Simulation summary

| Compound | Case | Method | Remark | d_min(O–Hf) [Å] | Longest O–Hf bond length [Å] | O–Si bond length to the adsorbate [Å] |
|---|---|---|---|---|---|---|
| surface-hydroxylated m-HfO2(-111) (2.3 OH_t and 2.3 OH_br per nm²) | surface O atom (bonded to 2 Hf, and to Si of the adsorbate; 0.5 Å below the adsorbate-free surface's top heavy atom) beside reacted Si2Cl6 (split into Cl5Si2 (on Hf and O) and Cl (on Hf)), surface concentration Γ = 0.76 nm⁻² | r2SCAN+rVV10 | other products may be lower | 2.18 | 2.21 | 1.62 |